At the PBEsol ΔSCF on HSE06 geometries level, a Si atom (bonded to 1 O at 1.65 Å and 3 Si at 2.32 to 2.41 Å; 4.0 Å from the defect's centre; 2.7 Å into the Si from the interface) at a regular Si-Si bond with added H (charge -1; 1.6 Å into the Si from the interface) in a stack of SiO2 film on the Si(001) substrate in model 2 (remark: atoms' shifts narrowly missed their lab check; one small model of the interface; the frozen core made Si's shifts 12% too large in test molecules) shows a Si 2p CLS vs. the average BE inside defect-free Si of 0.35 eV, an initial-state contribution to the Si 2p core-level shift relative to the mean line position inside the defect-free Si of 0.09 eV and a core-hole relaxation contribution to the Si 2p photoelectron binding-energy shift, with zero at the mean line inside the defect-free silicon of 0.26 eV.